CuPt-ordered Ga2PAs, uniaxially strained by +1% along [11-20]; MACE-MPA-0+D3(BJ) (machine-learned potential); lowest optical phonon frequency at Γ (imaginary shown as negative) 71.76 cm^-1
orthorhombic Tl2OsCl3Br3 [Fmm2]; DFT (PBEsol); a-axis lattice constant 9.607 Å; cell parameter along the b axis 10.05 Å; unit cell dimension c 9.938 Å; volumetric mass density 6.539 g/cm3; mean nearest-neighbour (NN) spacing 2.615 Å; smallest first-neighbour distance of osmium 2.308 Å
In3Al2GaSe6, 2D form, in the unit cell of In3Al2GaS6; DFT-LDA (remark: doubtful); VBM depth below vacuum 5.72 eV
monoclinic MgZn7S8 [Pm]; DFT (PBEsol); volumetric mass density 3.897 g/cm3; mean nearest-neighbour (NN) spacing 2.327 Å; a-axis lattice constant 6.604 Å; cell parameter along the b axis 3.810 Å; unit cell dimension c 12.51 Å; β angle of the conventional unit cell 90.02 degrees